First-principles data

Calculations on ScAs3Se4Te2 (Cm) with LDA (remark: doubtful: the gap is so narrow that the bands may be inverted) yield an electron effective mass of 0.29 m₀.

Calculations on AlGeTe (R-3m, No. 166) with r2SCAN+D3(BJ) yield an average volume per atom of 28 Å³ per atom.

Calculations on PdGeTe4 (P2/m, No. 10) with LDA (VWN) yield a D(E) averaged from about 0.2 eV below to about 0.2 eV above EF of 0.555 states/eV per atom.

With PBEsol, we obtain for HfPdPb (F-43m) (remark: doubtful) a static relative permittivity of 26.

Calculations on In2AlGaP3As (Cm, No. 8) (-1% equibiaxial strain in (010)) with TASK yield a computed smallest direct gap of 2.177 eV.

Calculations on Ta4Nb2C5N (Cm) with r2SCAN yield an average bond length from N to its 6 closest atoms of 2.265 angstrom and an average bond length from C to its 6 closest atoms of 2.261 angstrom.

With PBEsol, we obtain for LaRuBiO6 (P312, No. 149) a second-order elastic constant C44 of 54.08 GPa, a highest spin moment of any atom of 1.248 Bohr magnetons, a Poisson's ratio νH in the Hill approximation of 0.331, an aggregate compressional wave velocity VP of 5.195 km s⁻¹, a polycrystalline transverse sound velocity of 2.610 km s⁻¹ and an elastic Debye temperature θD of 357.3 K.

With LDA, we obtain for CuGa3As2Te2 (P-4m2, No. 115) a wavenumber of the lowest-lying optical phonon at the Brillouin zone centre (negative if imaginary) of 46.52 cm⁻¹.

Calculations on Li2GeSe2Te (Imm2) with HISS+SOC yield a computed smallest direct gap of 2.233 eV.

Calculations on Cu2Hg2Sc2TeS5 (P1) with r2SCAN yield a mass density of 5.255 g/cc, an average nearest-neighbor distance of 2.392 angstrom, a cell length a of 6.982 angstrom, a unit-cell parameter b of 6.984 angstrom, a unit-cell parameter c of 7.095 angstrom and an average Sc-site bond length (4 nearest neighbors) of 2.503 angstrom.

Calculations on Ta2In (I4/mmm, No. 139) with RPA@r2SCAN yield a formation energy from the elements of 0.1 eV atom⁻¹.

Calculations on Sc3CoAl3Si2 (P-62m, No. 189) with MACE-MPA-0 (machine-learned potential) yield a formation energy from the elements of -0.8 eV atom⁻¹.